Simulation summary

With DFT-LDA, we obtain for N$_{3}$Sc$_{2}$Y (#139) ((001)-plane biaxial strain: +0.8%) a density of states within about 0.2 eV of the Fermi level of 0.026 states/eV per atom. Calculations on Sr2ScNbO6 (Amm2) with WC yield a volume of 13 Å³ per atom. With HSE06 hybrid DFT, we obtain for GeO$_{8}$Si$_{3}$ (#12) ((010)-plane biaxial strain: +1.5%) a theoretical smallest direct gap of 5.417 eV. With GGA-PBE, we obtain for GeZr2O6 (C2) (+0.5% uniaxial strain along [001]) a volume of 22 Å³ per atom.